First-principles data

crystal & case & functional & remark & result \\
\hline
antipolar Pbca phase of ZrO$_2$ with 6.25% cation-site V and 3.12% anion-site N substitution & cell and ions relaxed to zero stress, single Zr$_{30}$V$_2$O$_{62}$N$_2$ SQS cell & r2SCAN+rVV10 & not checked against measurements & calculated band gap (counting any defect levels) 2.52 eV \\
o-Hf$_{0.5}$Zr$_{0.5}$O$_2$ (Pca2_1) anion-codoped with N (1.56% of the anion sites) and F (1.56% of the anion sites) & cell and ions relaxed to zero stress, single Hf$_{16}$Zr$_{16}$O$_{62}$NF SQS cell & HSE06 on r2SCAN+rVV10 geometries & not checked against measurements & calculated band gap (counting any defect levels) 5.33 eV \\
t-phase HfO$_2$ (space group P42/nmc) with 6.25 cation% Ca and 12.5 cation% Nb & cell and ions relaxed to zero stress, single Hf$_{26}$Nb$_4$Ca$_2$O$_{64}$ SQS cell & r2SCAN & not checked against measurements; the tetragonal cell is distorted, and is tetragonal only on average & calculated band gap (counting any defect levels) 3.62 eV \\
Si,Sn:HfO$_2$, orthorhombic Pbcn, 3.12% Si + 3.12% Sn on cation sites & cell and ions relaxed to zero stress, single Hf$_{30}$SiSnO$_{64}$ SQS cell & PBEsol & not checked against measurements & calculated band gap (counting any defect levels) 4.20 eV \\
polar orthorhombic (Pca21) Hf0.5Zr0.5O2 with Y on 12.5% of the cation sites and F on 6.25% of the anion sites & stress-free, one quasi-random Hf14Zr14Y4O60F4 cell, uniform polarization reversal with oxygen crossing the cation planes, through Pbcm & HSE06 on r2SCAN+rVV10 geometries & - & calculated band gap (at the transition state) 5.57 eV \\
P21/c Hf$_{0.5}$Zr$_{0.5}$O$_2$ co-doped with 6.25% La and 6.25% Gd on the cation sublattice, charge-compensated by vacancies on 3.12% of O sites & cell and ions relaxed to zero stress, single Hf$_{14}$Zr$_{14}$La$_2$Gd$_2$O$_{62}$ SQS cell & HSE06 & not checked against measurements; 4f levels left out & calculated band gap (counting any defect levels) 5.09 eV \\
BaTiO$_3$ perovskite, 4 Ba replaced by K and 4 Ti replaced by Nb, 8 formula units & single SQS, unstressed, space group Cc (No. 9) & HSE06 on r2SCAN+rVV10 geometries & not checked against measurements & calculated band gap 3.06 eV \\
wurtzite AlN co-doped with Ca (8.33% of cation sites) and Ti (8.33% of cation sites) & (0001) film, -2% biaxial strain, one Al$_{40}$Ca$_4$Ti$_4$N$_{48}$ SQS & HSE06 on r2SCAN+rVV10 geometries & this method missed its lab check & calculated band gap (counting any defect levels) 2.93 eV \\
Bi/Sc co-doped CaTiO$_3$ perovskite (4 Bi replacing Ca and 4 Sc replacing Ti per 8 f.u.) & single SQS, unstressed, space group Cc (No. 9) & DD-PBE0 on r2SCAN+rVV10 geometries & not checked against measurements & calculated band gap 3.98 eV \\
antipolar orthorhombic (Pbca) Hf0.5Zr0.5O2 with Ca on 6.25% of the cation sites and compensating vacancies on 3.12% of the O sites & clamped to the polar phase's (001) plane at +2% biaxial strain, in its own lowest orientation, one quasi-random Hf15Zr15Ca2O62 cell & r2SCAN & not checked against measurements & calculated band gap (counting any defect levels) 4.26 eV \\
wurtzite AlN:Si with 6.25% cation-site substitution and 2.08% of cation sites vacant for charge compensation & (0001) film, biaxial strain ε = 0%, one Al$_{44}$Si$_3$N$_{48}$ quasirandom cell, lowest-lying unconstrained +P to −P path found, 48 f.u. & HSE06 on r2SCAN+rVV10 geometries & - & calculated band gap (at the transition state) 4.16 eV \\
gadolinium-doped Hf$_{0.5}$Zr$_{0.5}$O$_2$, antipolar orthorhombic phase (Pbca), 12.5% of cation sites doped, 3.12% of oxygen sites vacant as compensation & polar-phase (001) in-plane lattice, ε$_∥$ = 0%, this phase in its lowest-energy epitaxial orientation, single quasirandom Hf$_{14}$Zr$_{14}$Gd$_4$O$_{62}$ supercell & HSE06 on r2SCAN+rVV10 geometries & not checked against measurements; 4f levels left out & calculated band gap (counting any defect levels) 5.29 eV \\
bilayer of GaSe-type GaInSe2 (Se-In-Ga-Se from the bottom) on GaSe-type GaInSe2 (Se-Ga-In-Se from the bottom) in AbbA CbbC stacking & stacking listed bottom to top, anions in uppercase & HSE06 on r2SCAN+rVV10 geometries & not checked against measurements & calculated band gap 1.93 eV \\
wurtzite GaN co-doped with Be (25% of cation sites) and Ge (25% of cation sites) & zero pressure, single Ga$_{24}$Be$_{12}$Ge$_{12}$N$_{48}$ SQS realization, uniform (no nucleation or domain walls) switching through the layered hexagonal structure & HSE06 on r2SCAN+rVV10 geometries & - & calculated band gap (at the transition state) 1.90 eV \\
HfO$_2$ with the monoclinic P21/c structure, La acceptors on 6.25% of the cation sublattice, O-site vacancies (1.56%) providing charge compensation & polar-phase (001) in-plane lattice, ε$_∥$ = +2%, this phase in its lowest-energy epitaxial orientation, single quasirandom Hf$_{30}$La$_2$O$_{63}$ supercell & HSE06 on r2SCAN+rVV10 geometries & not checked against measurements & calculated band gap (counting any defect levels) 5.06 eV \\
Ba,W co-doped antipolar orthorhombic Pbca HfO$_2$ with 3.12% Ba and 3.12% W on the cation sites & cell and ions relaxed to zero stress, single Hf$_{30}$BaWO$_{64}$ SQS cell & PBEsol & not checked against measurements & calculated band gap (counting any defect levels) 2.07 eV \\
Mg/Ge co-doped rocksalt AlN with 12.5% Mg and 12.5% Ge on the cation sites & cell and ions relaxed to zero stress, single Al$_{36}$Mg$_6$Ge$_6$N$_{48}$ SQS cell & HSE06 on r2SCAN+rVV10 geometries & this method missed its lab check & calculated band gap (counting any defect levels) 3.91 eV \\
Hf$_{0.5}$Zr$_{0.5}$O$_2$:Be (Pca2₁, 3.12% cation-site substitution, 1.56% of O sites vacant for charge balance) & (111) film, 0% biaxial strain, one Zr$_{16}$Hf$_{15}$BeO$_{63}$ SQS & HSE06 on r2SCAN+rVV10 geometries & not checked against measurements & calculated band gap (counting any defect levels) 5.43 eV \\
wurtzite ZnO containing 4.17 at.% manganese relative to total cations & zero pressure, single Zn$_{46}$Mn$_2$O$_{48}$ SQS realization, uniform (no nucleation or domain walls) switching through the layered hexagonal structure & HSE06 on r2SCAN+rVV10 geometries & a structure has almost no gap, so the k-mesh may be too coarse & calculated band gap (at the transition state) 1.53 eV \\
polar Pca2₁ HfO$_2$ with cation-site fractions of 6.25% Al and 6.25% Nb & film orientation (001), biaxial strain 0%, one Hf$_{28}$Al$_2$Nb$_2$O$_{64}$ SQS, switching path: uniform, polar ↔ spacer layer swap & HSE06 on r2SCAN+rVV10 geometries & - & calculated band gap (at the transition state) 4.70 eV \\
anatase polymorph of TiO$_2$ with 1 Al and 1 V incorporated substitutionally at Ti sites for every 16 formula units & lowest-energy ordering sampled, stress-free Pm structure & HSE06 on r2SCAN+rVV10 geometries & not checked against measurements & calculated band gap 3.36 eV \\
wurtzite ZnO containing 25 at.% beryllium relative to total cations & (0001) film, biaxial strain ε = 0%, one Zn$_{36}$Be$_{12}$O$_{48}$ quasirandom cell, lowest-lying unconstrained +P to −P path found, 48 f.u. & HSE06 on r2SCAN+rVV10 geometries & - & calculated band gap (at the transition state) 3.25 eV \\
gadolinium-doped Hf$_{0.5}$Zr$_{0.5}$O$_2$, antipolar orthorhombic phase (Pbca), 6.25% of cation sites doped, 1.56% of oxygen sites vacant as compensation & polar-phase (001) in-plane lattice, ε$_∥$ = +2%, this phase in its lowest-energy epitaxial orientation, single quasirandom Hf$_{15}$Zr$_{15}$Gd$_2$O$_{63}$ supercell & HSE06 on r2SCAN+rVV10 geometries & not checked against measurements; 4f levels left out & calculated band gap (counting any defect levels) 5.07 eV \\
GaN in the flat-layer P6_3/mmc-type hexagonal structure (planarity imposed), with Ca on 16.7% and Sn on 16.7% of cation sites & cell and ions relaxed to zero stress, single Ga$_{32}$Ca$_8$Sn$_8$N$_{48}$ SQS cell & LDA & the same calculation in HSE06 missed its lab check & calculated band gap (counting any defect levels) 0.57 eV \\